Calculated properties

At the transition-state theory with Eckart tunneling on ωB97M-V//ωB97X-D3(BJ) level, the gas-phase protolysis Rh(EtCp)(chd) + HBr → Rh(chd)Br + EtCpH (EtCpH: 1-ethylcyclopentadiene, chd: 1,3-cyclohexadiene) (remark: this method missed its lab check on rates) shows a decadic logarithm of the fraction of reactive collisions in the infinite-pressure limit at 100 °C of -13.6, a decadic logarithm of the fraction of reactive collisions in the infinite-pressure limit at 200 °C of -11.7, a decadic logarithm of the fraction of reactive collisions in the infinite-pressure limit at 300 °C of -10.4 and a decadic logarithm of the fraction of reactive collisions in the infinite-pressure limit at 400 °C of -9.5. At the hybrid DFT (HSE06) level, C_O-Li_i in quartz (SiO2) in P3221 (charge 0, spin 1/2, about C1 symmetry, nucleus: C with 3 Si at 1.83 to 1.86 Å, part of the defect and with the most spin) shows a ¹³C hyperfine tensor eigenvalue with the smallest absolute value of -6.29 MHz, a ¹³C hyperfine principal value A2 (intermediate in magnitude) of -6.47 MHz, a ¹³C hyperfine tensor eigenvalue with the largest absolute value of 201 MHz and a core-polarization contribution to the ¹³C isotropic hyperfine coupling constant of -78.6 MHz. At the RPBE//rev-vdW-DF2 level, the reaction Ni(tmeda)Cl2* + Si* → Ni(tmeda)Cl* + SiCl* on Ni/Si-terminated NiSi(010) (axes b < a < c) (tmeda: tetramethylethylenediamine) (remark: this method puts whole depositions too far uphill; may include a sideways shift of the top layer, which this method favours) shows a ΔEr (each adsorbed species calculated separately) of -0.84 eV. At the DFT (r2SCAN) level, In on Hf's site near the interface of amorphous HfO2 on amorphous InGaZn4O7 (0.7 Å into the amorphous HfO2 from interface 1, at a site bonded to 5 O) (remark: one site in one model; a metastable level in HSE06; involves a charge at which the stack's own anions bond to each other; the same calculation in HSE06 missed its lab check) shows a defect level (+1/0) above EV of a-InGaZn4O7 of 0.53 eV.